Crystal	Space group	System	Theory	Remark	Result
tetragonal palladium nickel germanide (PdNiGe)	P4/nmm, no. 129	neutral point defect V<sub>Ge</sub>, 24-atom host supercell	GGA-PBEsol	-	average outward breathing displacement of the defect's nearest neighbours -0.055 Å; maximum host-atom displacement 0.066 Å
low quartz (SiO<sub>2</sub>)	-	neutral point defect V<sub>O</sub>, 27-atom host supercell	GGA-PBEsol	-	average outward breathing displacement of the defect's nearest neighbours -0.318 Å; maximum host-atom displacement 0.667 Å
tetragonal copper indium gallium telluride (Cu<sub>2</sub>InGaTe<sub>4</sub>)	I-4, no. 82	neutral point defect V<sub>In</sub>, 32-atom host supercell	GGA-PBEsol	-	average outward breathing displacement of the defect's nearest neighbours -0.279 Å; maximum host-atom displacement 0.284 Å
C16 CuAl<sub>2</sub>	-	neutral point defect V<sub>Cu</sub>, 24-atom host supercell	r²SCAN	-	average outward breathing displacement of the defect's nearest neighbours -0.049 Å; maximum host-atom displacement 0.077 Å
YSc5N6	P-3m1	neutral N vacancy (site 3 of 3), 36-atom cell	GGA-PBEsol	-	average outward breathing displacement of the defect's nearest neighbours 0.113 Å; maximum host-atom displacement 0.114 Å
orthorhombic WGeSi	Fmm2, no. 42	neutral point defect V<sub>Ge</sub> (next to 2 Ge, 3 Si and 5 W), 27-atom host supercell	GGA-PBE	-	average outward breathing displacement of the defect's nearest neighbours -0.033 Å; maximum host-atom displacement 0.195 Å
CuPt-type Ga<sub>2</sub>AsSb	-	neutral point defect V<sub>Sb</sub>, 28-atom host supercell	GGA-PBE	-	average outward breathing displacement of the defect's nearest neighbours -0.322 Å; maximum host-atom displacement 0.633 Å
Li2TiWO6	R3	neutral Li-on-Ti antisite, 40-atom cell	GGA-PBE	doubtful: the result may have an error that comes from the set-up or the analysis	average outward breathing displacement of the defect's nearest neighbours 0.136 Å
monoclinic AlB<sub>3</sub>N<sub>4</sub>	Pm, no. 6	neutral point defect V<sub>B</sub> (site 1 of 3), 32-atom host supercell	rev-vdW-DF2	-	average outward breathing displacement of the defect's nearest neighbours 0.206 Å; maximum host-atom displacement 0.492 Å
rhombohedral Ba-Sr compound BaSr<sub>4</sub>	R-3m, no. 166	neutral point defect V<sub>Sr</sub> (next to 3 Ba and 9 Sr), 35-atom host supercell	GGA-PBEsol	-	average outward breathing displacement of the defect's nearest neighbours -0.024 Å; maximum host-atom displacement 0.052 Å
tetragonal Al-In compound Al<sub>3</sub>In	I4/mmm, no. 139	neutral point defect V<sub>In</sub>, 36-atom host supercell	GGA-PBE	-	average outward breathing displacement of the defect's nearest neighbours -0.135 Å; maximum host-atom displacement 0.252 Å
triclinic aluminum indium gallium nitride (Al<sub>3</sub>InGa<sub>2</sub>N<sub>6</sub>)	P1, no. 1	neutral point defect V<sub>N</sub> (site 4 of 6), 36-atom host supercell	GGA-PBE	-	average outward breathing displacement of the defect's nearest neighbours -0.060 Å; maximum host-atom displacement 0.217 Å
monoclinic SiGe	Cm, no. 8	neutral point defect Si<sub>Ge</sub> (site 1 of 5), 30-atom host supercell	GGA-PBE	-	average outward breathing displacement of the defect's nearest neighbours -0.044 Å; maximum host-atom displacement 0.046 Å
α-ScHO<sub>2</sub>	-	neutral point defect V<sub>Sc</sub>, 32-atom host supercell	GGA-PBE	-	average outward breathing displacement of the defect's nearest neighbours 0.322 Å; maximum host-atom displacement 0.745 Å
cubic cesium rubidium hydride (CsRb<sub>3</sub>H<sub>4</sub>)	Pm-3m, no. 221	neutral point defect Cs<sub>Rb</sub>, 32-atom host supercell	GGA-PBEsol	-	average outward breathing displacement of the defect's nearest neighbours 0.079 Å; maximum host-atom displacement 0.080 Å
rhombohedral magnesium zinc selenide (MgZnSe<sub>2</sub>)	R3m, no. 160	neutral point defect Mg<sub>Zn</sub>, 28-atom host supercell	GGA-PBEsol	-	average outward breathing displacement of the defect's nearest neighbours 0.098 Å; maximum host-atom displacement 0.098 Å